Formula	Symmetry	System	Theory	Result
LaInGeS₄	P2₁	valence-band holes	r2SCAN + spin-orbit coupling	highest power factor over relaxation time (300 K) 8.6 ×10¹⁰ W/(m K² s); highest power factor over relaxation time (600 K) 19 ×10¹⁰ W/(m K² s); highest power factor over relaxation time (900 K) 27 ×10¹⁰ W/(m K² s)
BaCaMgSbP	Cmc2₁	valence-band holes	HSE06 + spin-orbit coupling	highest power factor over relaxation time (300 K) 7.0 ×10¹⁰ W/(m K² s); highest power factor over relaxation time (600 K) 16 ×10¹⁰ W/(m K² s); highest power factor over relaxation time (900 K) 27 ×10¹⁰ W/(m K² s)
lithium metahafnate	C2/c	electron transport	r2SCAN + spin-orbit coupling	highest power factor over relaxation time (300 K) 9.8 ×10¹⁰ W/(m K² s); highest power factor over relaxation time (600 K) 28 ×10¹⁰ W/(m K² s); highest power factor over relaxation time (900 K) 47 ×10¹⁰ W/(m K² s)
copper zinc silicon selenide	Pmn2₁	electron transport	r2SCAN + spin-orbit coupling	highest power factor over relaxation time (with a coefficient of at least 100 microvolt per K, 300 K) 1.5 ×10¹⁰ W/(m K² s); highest power factor over relaxation time (with a coefficient of at least 100 microvolt per K, 600 K) 4.1 ×10¹⁰ W/(m K² s)